CH3 adsorbed on Rh(111) precovered with 3.0 PF3 per nm² (1.01 nm² cell) was studied in rev-vdW-DF2, where its shortest bond from adsorbate C to surface Rh equals 2.22 Å and its longest C-H bond length within the adsorbate equals 1.13 Å.